{"compound": "a single Fe adatom at a B step (with a triangular microfacet) of Rh(111)", "method": "transition-state theory on r²SCAN+rVV10 with PBEsol's prefactor", "remark": "this method missed its lab check on barriers; the slab's magnetism may be an artefact", "single-path rate of terrace migration by hopping at 25 °C [s⁻¹]": 8.1e+08, "single-path rate of terrace migration by hopping at 100 °C [s⁻¹]": 4.2e+09, "single-path rate of terrace migration by hopping at 250 °C [s⁻¹]": 2.7e+10, "single-path rate of terrace migration by hopping at 400 °C [s⁻¹]": 7.5e+10}
{"compound": "hexagonal La2O3", "space_group": "P-3m1", "system": "Ge on La's site next to N on O's site, charge +1, spin 1/2, on the O site with 4 La at a mean 2.39 Å, about C1 symmetry, nucleus: O with 5 La at 2.41 to 2.90 Å and 1 N at 2.75 Å, 2.75 Å from the atom with the most spin", "method": "PBEsol on HSE06 geometries", "remark": "this charge is never the stable one", "¹⁷O hyperfine coupling (A_xx + A_yy + A_zz)/3 [MHz]": -20.0, "anisotropic part b of the ¹⁷O hyperfine interaction (A∥ = a_iso + 2b) [MHz]": -27.0, "C_Q(¹⁷O) [MHz]": 1.17, "atomic spin population (Voronoi partitioning) [electrons]": 0.178}
{"compound": "the reaction H2O* → OH* + H* on Mo(110) precovered with 1.7 C6H6 per nm²", "system": "1.75 nm² cell", "method": "harmonic transition-state theory on r²SCAN+rVV10//rev-vdW-DF2", "remark": "the same calculation in rev-vdW-DF2 missed its lab check on clean surfaces' barriers; any barrier to entering the layer is left out", "log10 of the reactive sticking coefficient at 300 °C, neglecting site blocking by the layer": 0.0}
{"compound": "sinoite (Si₂N₂O)", "system": "Co replacing Si, charge -2, spin 3/2, about C1 symmetry, nucleus: N with 2 Si at 1.65 Å and 1 Co at 1.96 Å, 1.96 Å from the atom with the most spin, the lower in isotropic coupling's size of 2 such", "method": "DFT-HSE06", "isotropic part of the nitrogen-14 hyperfine tensor [MHz]": 4.59, "¹⁴N anisotropic hyperfine constant b (A∥ = a + 2b) [MHz]": 0.77, "atomic spin population (Voronoi partitioning) [electrons]": 0.056, "N_s↑ − N_s↓ in the atom's PAW sphere [electrons]": 0.004, "p-orbital spin population in the atom's PAW sphere [electrons]": 0.025}